potassium tungstate (K₂WO₄) (C2/m, no. 12) by r²SCAN -> mh* (harmonic average over directions) 3.129 m_0
Bi₂ScAlO₆ (P4/mmm, no. 123) by GGA-PBE (remark: doubtful) -> mh* (harmonic average over directions) 1.488 m_0
SnPbS₄ (P3m1, no. 156) by r2SCAN+D3(BJ) (remark: doubtful) -> mh* (harmonic average over directions) 1.724 m_0
antimony telluride (Sb₂Te₃) (Pnma, no. 62), under biaxial strain of +2% in the (100) plane by PBE+D3(BJ) (remark: doubtful) -> mh* (harmonic average over directions) 0.225 m_0; vs measured: unstrained Sb2Te3 (R-3m): hole mass 0.34 m_e (300 K)
MgCd₂Zn₂Te₅ (Imm2, no. 44), under biaxial strain of -2% in the (001) plane by LDA -> mh* (harmonic average over directions) 0.202 m_0
Mg₂GeSiN₄ (Pc, no. 7), [100] axis strained by +3.6%, remaining dimensions unchanged by GGA-PBE -> mh* (harmonic average over directions) 1.775 m_0
ilmenite NaSbO3 (R-3) by r²SCAN (remark: doubtful) -> mh* (harmonic average over directions) 4.333 m_0
α-cesium antimony chloride (P321, no. 150), 2 GPa by revPBE+D3(BJ) -> mh* (harmonic average over directions) 1.038 m_0